First-principles data

* Ni1 Rh2 Y3 (Cmcm, orthorhombic): r²SCAN enthalpy of formation -0.7 eV atom⁻¹
* barium disilicide (BaSi2) (P6/mmm, hexagonal): r²SCAN enthalpy of formation -0.4 eV atom⁻¹ [measured: BaSi2 (Pnma): formation enthalpy = -36.6 kcal/mol (298 K)]